Pd2Rb3CsTe4 (space group C2)
functional: PET-OMat-S (machine-learned potential)
polycrystalline shear wave velocity: 1.276 km/s
elastic Debye temperature θD: 127.6 K

PtRu (space group P4/mmm)
functional: DFT-r2SCAN
polycrystalline shear wave velocity: 3.075 km/s
elastic Debye temperature θD: 419.1 K

Ga2PbTe4 (space group Cccm)
functional: DFT-PBEsol
polycrystalline shear wave velocity: 1.587 km/s
elastic Debye temperature θD: 167.6 K

AgPd3Ni (space group C2/c)
functional: EAM (force field)
polycrystalline shear wave velocity: 2.009 km/s
elastic Debye temperature θD: 276.3 K

Al2InAsSb2 (space group P3m1)
functional: DFT-HSE06
polycrystalline shear wave velocity: 2.585 km/s
elastic Debye temperature θD: 278.7 K

Pt2AgAu5 (space group I4/mmm)
functional: EAM (force field)
polycrystalline shear wave velocity: 1.350 km/s
elastic Debye temperature θD: 179.6 K

CoW2 (space group Fmmm)
functional: DFT-r2SCAN
polycrystalline shear wave velocity: 2.467 km/s
elastic Debye temperature θD: 342.9 K

Al2ScCu3O6 (space group C2/m)
functional: PET-MAD-S 1.6 (machine-learned potential)
polycrystalline shear wave velocity: 3.891 km/s
elastic Debye temperature θD: 585.5 K